Calculated properties

gas-phase ion-pair formation e⁻ + Ru(acac)3 → Ru(acac)2⁺ + acac⁻ + e⁻, acac: acetylacetonato / ωB97M-V//ωB97X-D3(BJ) (remark: not checked against measurements) / thermochemical threshold energy at 0 K 7.03 eV
the gas-phase dissociative ionization e⁻ + SiCl2(NMe2) → SiCl(NMe2) + Cl⁺ + 2 e⁻ / PBE0-D3(BJ)//ωB97X-D3(BJ) (remark: not checked against measurements) / thermochemical threshold energy at 0 K 15.80 eV
gas-phase dissociative ionization e⁻ + ZnEt(OiPr) → ZnEt + OiPr⁺ (rearranged) + 2 e⁻ / ωB97M-V//ωB97X-D3(BJ) (remark: not checked against measurements) / thermochemical threshold energy at 0 K 9.31 eV
the gas-phase dissociative electron attachment e⁻ + SbHBr → SbH⁻ + Br / ωB97M-V//ωB97X-D3(BJ) (remark: not checked against measurements) / thermochemical threshold energy at 0 K 1.31 eV
gas-phase dissociative ionization e⁻ + TaCl3(OMe) → TaCl3 + OCH3⁺ (rearranged) + 2 e⁻ / PBE0-D3(BJ)//ωB97X-D3(BJ) (remark: not checked against measurements; a ground state's spin is unsure) / thermochemical threshold energy at 0 K 11.79 eV
the gas-phase dissociative electron attachment e⁻ + InF3(py) → InF2(py) + F⁻, py: pyridine / PBE0-D3(BJ)//ωB97X-D3(BJ) (remark: not checked against measurements) / thermochemical threshold energy at 0 K 1.44 eV
SiF$_{2}$Br + F⁻ channel of DEA to gaseous SiF$_{3}$Br / PBE0-D3(BJ)//ωB97X-D3(BJ) (remark: not checked against measurements) / thermochemical threshold energy at 0 K 3.32 eV
gas-phase dissociative ionization e⁻ + GeMe(SiH3) → GeMe + SiH3⁺ + 2 e⁻ / B2GP-PLYP-D3(BJ)//ωB97X-D3(BJ) (remark: not checked against measurements) / thermochemical threshold energy at 0 K 10.41 eV
SnFBr$_{2}$⁺ formation from gas-phase SnFBr$_{3}$ (e⁻ + SnFBr$_{3}$ → SnFBr$_{2}$⁺ + Br + 2e⁻) / CCSD(T)//ωB97X-D3(BJ) (remark: not checked against measurements) / thermochemical threshold energy at 0 K 11.67 eV
gas-phase HfCl$_{3}$⁺ production via e⁻ + Hf(SiCl$_{3}$)Cl$_{3}$ → HfCl$_{3}$⁺ + SiCl$_{3}$ + 2e⁻ / ωB97M-V//ωB97X-D3(BJ) (remark: not checked against measurements) / thermochemical threshold energy at 0 K 10.58 eV
the gas-phase dissociative ionization e⁻ + ZnCl2(OH2) → ZnCl2 + H2O⁺ + 2 e⁻ / B2GP-PLYP-D3(BJ)//ωB97X-D3(BJ) (remark: not checked against measurements) / thermochemical threshold energy at 0 K 13.02 eV
gas-phase dissociative electron attachment e⁻ + VMe4 → VMe3 + CH3⁻ / PBE0-D3(BJ)//ωB97X-D3(BJ) (remark: not checked against measurements) / thermochemical threshold energy at 0 K 2.25 eV
gas-phase dissociative ionization e⁻ + MoCp(OH)2 → Mo(OH)2 + Cp⁺ + 2 e⁻ / B2GP-PLYP-D3(BJ)//ωB97X-D3(BJ) (remark: not checked against measurements; a ground state's spin is unsure) / thermochemical threshold energy at 0 K 11.84 eV
EI fragmentation CoO(OH)$_{2}$ + e⁻ → [OH]⁺ + CoO(OH) + 2e⁻ (gas phase) / ωB97M-V//ωB97X-D3(BJ) (remark: not checked against measurements; the double hybrid and the other functionals disagree) / thermochemical threshold energy at 0 K 15.04 eV
WO$_{2}$ + Br⁺ + 2e⁻ channel in the electron ionization of gas-phase WO$_{2}$Br / PBE0-D3(BJ)//ωB97X-D3(BJ) (remark: not checked against measurements) / thermochemical threshold energy at 0 K 16.02 eV
I-loss channel forming SiHFI⁻ in DEA to gaseous SiHFI$_{2}$ / r²SCAN-D4//ωB97X-D3(BJ) (remark: not checked against measurements) / thermochemical threshold energy at 0 K 0.89 eV
EI fragmentation In(NH$_{2}$)$_{2}$ + e⁻ → [NH$_{2}$]⁺ + In(NH$_{2}$) + 2e⁻ (gas phase) / CCSD(T)//ωB97X-D3(BJ) (remark: not checked against measurements) / thermochemical threshold energy at 0 K 12.29 eV
gas-phase dissociative ionization e⁻ + CuCl(py) → CuCl⁺ + pyridine + 2 e⁻, py: pyridine / r²SCAN-D4//ωB97X-D3(BJ) (remark: not checked against measurements) / thermochemical threshold energy at 0 K 12.03 eV
the gas-phase ion-pair formation e⁻ + SeHBr → SeBr⁺ + H⁻ + e⁻ / CCSD(T)//ωB97X-D3(BJ) (remark: not checked against measurements) / thermochemical threshold energy at 0 K 11.39 eV
the gas-phase dissociative ionization e⁻ + GeCl3(OCH2CF3) → GeCl3⁺ + OCH2CF3 + 2 e⁻ / PBE0-D3(BJ)//ωB97X-D3(BJ) (remark: not checked against measurements) / thermochemical threshold energy at 0 K 11.94 eV
the gas-phase dissociative ionization e⁻ + NbCl5(OH2) → NbCl5⁺ + H2O + 2 e⁻ / PBE0-D3(BJ)//ωB97X-D3(BJ) (remark: not checked against measurements) / thermochemical threshold energy at 0 K 10.63 eV
the gas-phase dissociative electron attachment e⁻ + SeO2Cl → SeO2 + Cl⁻ / CCSD(T)//ωB97X-D3(BJ) (remark: not checked against measurements) / thermochemical threshold energy at 0 K -3.07 eV
gas-phase dissociative ionization e⁻ + GaMeBr → GaBr + CH3⁺ + 2 e⁻ / PBE0-D3(BJ)//ωB97X-D3(BJ) (remark: not checked against measurements) / thermochemical threshold energy at 0 K 10.91 eV
gas-phase dissociative ionization e⁻ + ZnMe(GeH3) → Zn(GeH3)⁺ + CH3 + 2 e⁻ / B2GP-PLYP-D3(BJ)//ωB97X-D3(BJ) (remark: not checked against measurements) / thermochemical threshold energy at 0 K 9.71 eV
gas-phase ion-pair formation e⁻ + AlBr3(py) → AlBr2(py)⁺ + Br⁻ + e⁻, py: pyridine / r²SCAN-D4//ωB97X-D3(BJ) (remark: not checked against measurements) / thermochemical threshold energy at 0 K 6.75 eV
gas-phase dissociative electron attachment e⁻ + BH2Ph → BHPh + H⁻ / PBE0-D3(BJ)//ωB97X-D3(BJ) (remark: not checked against measurements) / thermochemical threshold energy at 0 K 3.74 eV
RhO⁺ formation from gas-phase RhO$_{2}$ (e⁻ + RhO$_{2}$ → RhO⁺ + O + 2e⁻) / ωB97M-V//ωB97X-D3(BJ) (remark: not checked against measurements; unsure, as CCSD(T) disagrees) / thermochemical threshold energy at 0 K 12.33 eV
the gas-phase dissociative electron attachment e⁻ + GaMe2(StBu) → GaMe2 + StBu⁻ / B2GP-PLYP-D3(BJ)//ωB97X-D3(BJ) (remark: not checked against measurements) / thermochemical threshold energy at 0 K 1.68 eV
gas-phase dissociative ionization e⁻ + TeCl(NEtMe) → TeCl + NEtMe⁺ (rearranged) + 2 e⁻ / ωB97M-V//ωB97X-D3(BJ) (remark: not checked against measurements) / thermochemical threshold energy at 0 K 7.09 eV
gas-phase dissociative electron attachment e⁻ + Mo(CO)4(PMe3) → Mo(CO)3(PMe3)⁻ + CO / r²SCAN-D4//ωB97X-D3(BJ) (remark: not checked against measurements) / thermochemical threshold energy at 0 K 0.67 eV
the gas-phase dissociative electron attachment e⁻ + AuH → Au⁻ + H / CCSD(T)//ωB97X-D3(BJ) (remark: not checked against measurements) / thermochemical threshold energy at 0 K 0.82 eV
gas-phase dissociative electron attachment e⁻ + TeCl(OiPr) → TeCl⁻ + OiPr / ωB97M-V//ωB97X-D3(BJ) (remark: not checked against measurements) / thermochemical threshold energy at 0 K -0.05 eV